Computed values

[r²SCAN on r²SCAN+rVV10 geometries] bare GaN(10-10), F atom (bonded to Mo, and to Ga of the surface; F-Mo 2.11 Å, F-surface Ga 2.04 Å; one of 2 alike) of intact adsorbed MoF6, coverage 1.01 per nm²: ground-state QTAIM charge of F = -0.71 e, net Bader charge of the core-ionized fluorine atom, core-hole charge included = -0.03 e, adsorbate Bader electron gain in the core-hole state (overstates charge transfer) = 0.26
[PBEsol on HSE06 geometries] monoclinic hafnium dioxide, pair made of Zr incorporated on the Hf sublattice and S incorporated on the O sublattice, charge -1, spin 1/2, on the O site with 3 Hf at a mean 2.08 Å, about C1 symmetry, nucleus: Hf with 7 O at 2.05 to 2.25 Å, 3.3 Å from the atom with the most spin (remark: hardly checked against measurements for such a metal; the isotropic part lacks core polarization): ¹⁷⁷Hf Fermi contact hyperfine interaction = 7.00 MHz, ¹⁷⁷Hf anisotropic hyperfine parameter b (A∥ = a + 2b) = -0.68 MHz
[r²SCAN-D4/SMD//B3LYP-D4 with no outer waters] aqueous conversion of [Sn(HPO4)(OH)3(H2O)2]⁻ (octahedral, singlet, ligand bound by 1 phosphoryl O, protonated at phosphoryl O) to [Sn(H2PO4)(OH)4(H2O)]⁻ (octahedral, singlet, ligand bound by 1 phosphoryl O, protonated at phosphoryl O ×2), balanced by liquid water; ligand, in any protonation state: phosphate (remark: not checked against measurements): standard Gibbs free energy change at 25 °C = -1.8 kJ mol⁻¹
[r2SCAN] P-substituted In₂O₃ (Ia-3, 3.12% of In atoms replaced, dopant density 9.5×10²⁰ cm⁻³), periodically repeated neutral dopants, site with 6 O neighbors and point symmetry 2, r2SCAN lattice constants of the pristine host, no SOC (remark: not checked against measurements): host-core-aligned shift of the valence band maximum (VBM) with doping = -0.084 eV, Bloch character retained by the valence band edge = 74 %, proportion of the VBM wavefunction residing on P = 0.0 %, change in CBM energy due to doping, with the host atom cores as reference = -0.154 eV, Bloch spectral weight of the CB edge = 91 %, percentage contribution of phosphorus to the conduction band minimum (CBM) = 0.7 %
[HSE06-D3(BJ)//r²SCAN+rVV10] (110)-oriented germanium in which every top surface atom carries one H atom, etch step (*Ge)Ge(OH)3 + H2O(g) → *GeH + Ge(OH)4(g) (H2O breaking the last Ge-Ge back bond; once the site has reacted with 2 H2O), supercell cross-section 1.36 nm² (remark: its k-points omit Γ, so the gap may be too wide; may include the relief of strain in an etched pit; other bonds change too): calculated gap between the highest occupied and lowest unoccupied levels of the thin slab, surface states included, after the step and loss of any gaseous product = 2.52 eV, highest occupied energy level of the slab relative to vacuum after the reaction step and removal of any gaseous product = -5.18 eV, slab LUMO energy vs. vacuum after reaction, with any gas-phase product removed = -2.66 eV
[transition-state theory on PBEsol] Ru adatom on Ru(0001) at a B step with a triangular microfacet and Ta at every third edge site (remark: the same calculation in r2SCAN+rVV10 missed its lab check on barriers; the added element's arrangement is assumed): per-path rate constant for interlayer hopping down the step at 25 °C = 2.9e-06 s⁻¹, per-path rate constant for interlayer hopping down the step at 100 °C = 0.012 s⁻¹, per-path rate constant for interlayer hopping down the step at 250 °C = 160 s⁻¹, per-path rate constant for interlayer hopping down the step at 400 °C = 32000 s⁻¹
[r²SCAN+rVV10] a single Ta adatom on Pt(100) (remark: this method missed its lab check on barriers; the adatom is metastable, as it's lower once it enters or rearranges the surface): hopping barrier along the easiest diffusion direction = 2.212 eV, exchange-mechanism migration barrier of the adatom at the surface = 0.150 eV
[HSE06 on r²SCAN geometries] bulk AlP (F-43m) in which Si substitutes for 6.25% of the Al (N_Si = 1.5×10²¹ cm⁻³), neutral dopants arranged periodically, fixed undoped r2SCAN cell, without spin-orbit interaction (remark: this method missed its lab check): optical effective mass for the same electron doping modeled by a rigid Fermi-level shift in the undoped host = 0.444 m₀, unscreened plasma energy of the undoped host in the rigid-band approximation at the same electron concentration = 2.17 eV
[RPBE + harmonic transition-state theory on rescaled rev-vdW-DF2 geometries and vibrations] near-surface O diffusion into the Si-terminated NbSi₂(101̄2) slab, starting at the energetically preferred surface site and ending at the preferred site in the first 2.15 Å below the surface, 1.0 O atoms/nm² (remark: not checked against measurements; the saddle leads to a state with a displaced host atom): lg(k/s⁻¹) at 200 °C = -10.7, lg(k/s⁻¹) at 300 °C = -6.6, lg(k/s⁻¹) at 400 °C = -3.7
[rev-vdW-DF2] substitutional Zn on the Ta site 0.9 Å below the N-terminated ε-TaN(101̄1) surface (remark: this method missed its lab check on pure metals): substitution energy E_sub (Zn on the Ta site, elemental solid reference states) = 2.22 eV, energy of segregation from the corresponding site 3.3 Å deep to this site (negative if favorable) = -1.25 eV
[r2SCAN] In-Ga-O in the amorphous phase (In:Ga at. ratio 1:2), In atom (bonded to 4 O; to 5 O without the defect; 2.53 Å from the defect) at an O vacancy (charge 0; the missing O was bonded to 2 In and 1 Ga; nearest metals In at 1.8 Å, Ga at 1.8 Å, In at 2.5 Å, Ga at 3.6 Å and Ga at 3.6 Å) (remark: not checked against measurements; a learned potential made the glass; with the core hole its sign may differ): initial-state In 1s core-level shift (CLS) from the mean In binding energy in the defect-free film = 0.24 eV, initial-state In 1s core-level shift (CLS) from the same atom's binding energy in the pristine structure = 0.45 eV
[RPBE//r²SCAN+rVV10] NiCl2(10-14) with one added NiCl2 unit, reaction Ni(PEt3)2* + 2 Cl* → NiCl2(PEt3)2(g) at the added Ni atom (originally bonded to 4 Cl), 1.44 nm² cell (remark: not checked against measurements; another spin state is close in energy): desorption energy of the volatile etch product = -0.73 eV
[LAK ΔSCF on r²SCAN geometries] amorphous InGaZnO4 (cooled at 3 K/ps), O atom (of those within 4 Å) whose 1s level changes most at an O vacancy (charge +2) (remark: not checked against measurements; a learned potential made the glass; without the cell's charged background, about 0.2 eV higher per unit of positive charge; some sites aren't minima in HSE06; some sites include a lasting rearrangement of the glass): ΔE_B(O 1s) relative to the O average in the defect-free film (mean of the 4 sites coordinated to 1 In, 1 Ga and 1 Zn) = 0.11 eV, ΔE_B(O 1s) relative to the O average in the defect-free film (mean of the 4 sites coordinated to 1 In, 1 Ga and 2 Zn) = 0.32 eV
[rev-vdW-DF2] θ-CuAl₂(001) slab with one Sc atom substituted at the Cu site 1.0 Å below its Al-terminated surface, Sc displaced from the lattice site after relaxation (remark: a whole plane shifted sideways, so it may depend on the slab's size): vertical position of Sc above the clean surface's outermost atoms = -0.51 Å, Sc displacement from the ideal lattice site = 0.86 Å, shortest d(Sc–Al) = 2.80 Å, shortest d(Sc–Cu) = 2.95 Å, Sc Bader charge = 1.18 e, maximum relaxation distance of any host atom = 1.41 Å
[r²SCAN ΔSCF on HSE06 geometries] HfO₂/Si(001) stack, Hf atom (bonded to 5 O at 1.99 to 2.24 Å; 2.1 Å from the defect's centre; 3.0 Å into the amorphous HfO2 from the interface) at an O vacancy (charge 0; 3.2 Å into the amorphous HfO2 from the interface) in a stack (remark: atoms' shifts narrowly missed their lab check; one small model of the interface; the frozen core made Hf's shifts 21% too large in test molecules): E_B − ⟨E_B⟩ for Hf 4f (average taken inside the amorphous HfO₂ without the defect) = -0.62 eV
[HSE06] wurtzite GaN with Zn on 25% of the cation sites and Sn on 25% of the cation sites, stress-free, one quasi-random Ga24Zn12Sn12N48 cell (remark: the same calculation in r2SCAN+rVV10 missed its lab check): high-frequency dielectric constant perpendicular to the c axis = 5.80, high-frequency relative permittivity ε_∞ along c = 5.98
[r²SCAN+rVV10] Si₄O₅N₂ glass, reaction Si-N + HBr → Si-Br + H-N of one molecule with one Si-N bond, cleavage of one 1.75 Å bond selected for a low-lying TS, attacked Si coordinated to 2 O and 2 N, departing N to 3 Si at 115° and 129° relative to the cleaved bond (remark: barely checked against measurements; a learned potential made the glass; probably about 0.2 eV too low, to judge by coupled cluster on molecules; the attacked bond doesn't fully break): E_TS (vs. free gas + empty glass) = -0.07 eV, barrier height from the molecule's lowest-energy configuration adjacent to the bond = 0.36 eV
[DD-r²SCAN] diamond cubic elemental silicon (space group Fd3̄m), pair made of interstitial O and a Zn substitutional, μ_tot(q = 0) = 0 μB, μ_tot(q = -1) = 1 μB, q = 0 in a metastable atomic configuration: (0/−) charge transition level above the VBM = 0.63 eV, (0/−) charge transition level below the CBM = 0.51 eV
[HISS + one-dimensional multiphonon theory with HSE06 coupling] 4H-carborundum, pair made of a Si vacancy and N incorporated on the C sublattice, hexagonal C site plus cubic (k) Si site, M(q = -2) = 1 μ_B, M(q = -3) = 0 μ_B (remark: such values missed their lab check badly, and real capture can be far faster): direct MPE electron capture cross section at room temperature (initial charge -2) = 6.7e-20 cm²
[rev-vdW-DF2 on r²SCAN+rVV10 geometries] one F atom on unsupported defective graphene (single C vacancy) (remark: barely checked against measurements): lowest-energy-site energy relative to adsorption on the pristine layer = -3.02 eV
[RPBE//r²SCAN+rVV10] six-coordinate site of α-AlF₃(011̄2), reaction Al(acac)3* → Al vacancy + Al(acac)3(g) at a top Al atom (originally bonded to 6 F), 1.92 nm^2 surface supercell (remark: not checked against measurements; a state may be metastable; crowded by its periodic images): desorption energy of the volatile etch product = 0.51 eV
[HSE06 ΔSCF on r²SCAN+rVV10 geometries] fluorinated anatase TiO₂(101) surface holding 5.2 bridging and 5.2 terminal F per nm², surface Ti atom (bonded to 2 F and 4 O, and to O of the adsorbate; 1.5 Å below the adsorbate-free surface's top heavy atom) beside intact adsorbed HCOOH, adsorbed at an areal density of 0.86/nm² (remark: its lab check passed, but had no case like this; less sure for a transition metal in a compound): Ti 2p3/2 CLS relative to the substrate component = 0.75 eV
[PBEsol ΔSCF on r²SCAN+rVV10 geometries] α-quartz SiO₂(101̄0) with 7.6 vicinal silanols per nm², C atom (in C5H16NSi, which has no bond to the surface; bonded to 3 H and N; one of 2 alike) of reacted SiMe3(NMe2) (turned into C5H16NSi (with H from the slab, with no bond to the surface)), adsorbed at an areal density of 0.76/nm² (remark: not checked against measurements; other products may be lower): C 1s binding energy shift vs. C bound to 3 H and N in gas-phase DMATMS = 0.91 eV
[PBEsol] Mn_1 on Ir(100) (remark: the same calculation in r2SCAN+rVV10 missed its lab check on metal adatoms): adatom adsorption energy E_ads (gas-phase atom as zero, negative if bound) = -5.024 eV
[LDA] wurtzite GaN with 2.08% of the anions replaced by P, unstrained Ga₄₈PN₄₇ supercell (remark: not checked against measurements): κ_⊥ (static, perpendicular to c, fixed strain) = 9.90, ε_∥(0) for E ∥ c at fixed strain = 10.92
[LAK on r²SCAN geometries] amorphous In-Ga oxide (In:Ga = 1:5), Ga atom (bonded to 4 O; to 5 O without the defect; 2.13 Å from the defect) at an O vacancy (charge +2; the missing O was bonded to 3 Ga; nearest metals Ga at 2.1 Å, Ga at 2.3 Å, Ga at 2.7 Å, Ga at 2.7 Å and Ga at 3.8 Å) (remark: such values missed their lab check; a learned potential made the glass): NQCC C_Q for Ga-71 = -19.3 MHz
[RPBE] isolated In adatom at the A step of stepped Au(111) (square microfacet) (remark: the same calculation in r2SCAN+rVV10 missed its lab check on barriers): hop barrier on the terrace at the top of the step = 0.046 eV, edge-diffusion activation barrier at the lower step edge (hop mechanism) = 0.188 eV, interlayer hopping barrier E_a, upper step edge → lower terrace = 0.057 eV, ES barrier for descent by hopping, E_saddle(step) − E_saddle(terrace) = -0.006 eV, step-edge exchange barrier for downward transport, referenced to the adatom at the upper edge = 0.100 eV, E_ES (exchange), descent saddle relative to terrace saddle = 0.036 eV
[r²SCAN+rVV10//rev-vdW-DF2] splitting of an adsorbed O₂ molecule into 2 O adatoms on O-precovered Rh(211), initial O coverage 7.5 nm⁻², cell cross-section 1.07 nm^2 (remark: not checked against measurements; an adsorbed state may be short-lived; the slab's lower magnetic state isn't used): reaction energy with each species adsorbed separately = -1.54 eV
[r²SCAN+rVV10] shorted metal-ferroelectric-metal structure of Pca2_1 Hf₀.₅Zr₀.₅O₂(001) with Ta-terminated TaN(111) as top and bottom electrodes, 8 cation planes thick, ordered alloy, rock-salt TaN strained to fit the film, abrupt single-domain model, polarization counted from cubic fluorite, with 1/2 O removed for each outermost cation at its top interface, polarized toward the top interface, planes counted from the interface that the polarization points away from (remark: not checked against measurements; an electrode reconstructed): LDOS at E_F (cation plane 1) = 0.26 per eV per cation, LDOS at E_F (cation plane 2) = 0.015 per eV per cation, LDOS at E_F (cation plane 3) = 0.0018 per eV per cation, LDOS at E_F (cation plane 4) = 0.00023 per eV per cation, LDOS at E_F (cation plane 5) = 0.00038 per eV per cation, LDOS at E_F (cation plane 6) = 0.0043 per eV per cation
[r2SCAN] In-Zn-O in the amorphous phase (In:Zn at. ratio 2:1), O atom (bonded to 4 In; 2.88 Å from the defect) at an O vacancy holding one H (charge +1; as H on metal; the missing O was bonded to 3 In; nearest metals In at 2.0 Å, In at 2.3 Å, In at 2.4 Å, In at 3.1 Å and In at 3.2 Å) (remark: such values missed their lab check; a learned potential made the glass; the structure isn't a minimum in HSE06): electric quadrupole coupling constant C_Q of the O-17 nucleus = -2.73 MHz, electric-field-gradient (EFG) asymmetry η = 0.09
[RPBE on r²SCAN geometries] clean Cu(111) surface, one impact of a neutral 25 eV Kr atom, impacting along the normal, in-plane distances 0.71 Å and 1.90 Å from two uppermost Cu atoms, at 0 K, when the force on the projectile peaks (remark: not checked against measurements; one trajectory, not a mean): PE vs. resting slab + distant projectile = 12.23 eV
[r2SCAN] tetragonal polymorph of Hf₀.₅Zr₀.₅O₂ (P42/nmc) with titanium replacing 12.5% of the host cations, +2% biaxial strain relative to the polar phase's (111) plane, lowest-energy orientation for this phase, one Hf₁₄Zr₁₄Ti₄O₆₄ SQS cell (remark: not checked against measurements; the tetragonal cell is distorted, and is tetragonal only on average): shortest axis of the pseudocubic unit cell = 5.053 Å, median of the three pseudocubic lattice parameters = 5.086 Å, longest pseudocubic lattice parameter = 5.291 Å